Simulation summary

With AM05, we obtain for Al3 N4 Sc1 (No. 215) a volume of 11 Å³ per atom.
Calculations on PbGeAs2 (I-42d) (at 2 GPa) with r2SCAN (remark: doubtful: the gap is so narrow that the bands may be crossed or inverted) yield a theoretical energy band gap of 0.0 eV.
Calculations on Br4 Pb1 Tl2 (No. 12) (-3.6% [100] uniaxial strain, lateral dimensions fixed) with PET-OMAD-S (machine-learned potential) yield a strain energy per atom of 1.650 meV/atom and a uniaxial stress (+ tensile, − compressive) of -0.428 GPa.
With MACE-MPA-0 (machine-learned potential), we obtain for Ga1 Mn1 Nb1 Ru1 (No. 216) (-3% (001) biaxial strain) a volume of 14 Å³ per atom.
Calculations on Bi2 Ni9 Zn1 (No. 123) with HSE06 (remark: doubtful) yield a volume of 13 Å³ per atom.
Calculations on nevskite (BiSe) (+1.5% uniaxial deformation along [1-100]) with vdW-DF3-opt1 yield a theoretical energy band gap of 0.0 eV.
With r2SCAN, we obtain for Lu2 Nb2 O7 (No. 227) a volume of 12 Å³ per atom.
With PBEsol, we obtain for Co3 Ge2 Se2 (No. 166) a volume of 14 Å³ per atom.
Calculations on Ca1 Ge2 Ni1 (No. 63) with HSE06 yield an average DOS within approximately ±0.2 eV of the Fermi level of 0.303 states/eV per atom.
Calculations on C4H12Br4FeP (F-43m) with r2SCAN+D3(BJ) yield a lowest Γ-point phonon frequency excluding acoustic modes (imaginary reported as negative) of 35.83 cm⁻¹.
Calculations on Mo1 Te2 (No. 11) with r2SCAN+D3(BJ) yield a distance from tellurium to the furthest atom in its first coordination sphere of 2.822 Å.
Calculations on Mg1 Mn1 N1 Zn2 (No. 123) with OFR2 (remark: not the ground state) yield a total magnetic moment per atom of 0.6 μ_B/atom.
Calculations on S4 Sn1 Ti1 (No. 82) with GLLB-SC yield an electron band mass of 0.65 m0.
With r2SCAN, we obtain for Co6 Mn5 Pt1 (No. 65) a volumetric mass density of 9.327 g/cm3, a ⟨dNN⟩ of 2.497 Å, a unit-cell parameter a of 4.106 Å, a unit-cell edge length b of 12.32 Å, a cell length c of 5.796 Å and a mean distance d_avg of the 8 nearest atoms from the Pt site of 2.515 Å.
With MACE-MPA-0 (machine-learned potential), we obtain for Al1 Li1 Ni1 Sc1 (No. 216) a modulus of rigidity (Hill average) of 57.08 GPa, a VRH Young's modulus of 138.8 GPa, a C11 of 141.7 GPa, a C12 of 51.13 GPa, a C44 of 66.67 GPa and a polycrystalline Poisson's ratio ν (Hill average) of 0.215.
With SCAN0, we obtain for Ba2OTe (P4/nmm) (-2% biaxial strain in the (001) plane) an onset of the high-absorption region (α ≥ 10/μm) of 4.409 eV, an optical reflectance for 589 nm light of 13.73 %, a real refractive index (589 nm) of 2.178, an extinction coefficient κ (λ = 589 nm) of 0.000, a real refractive index (193 nm) of 2.597 and an extinction coefficient κ (λ = 193 nm) of 1.262.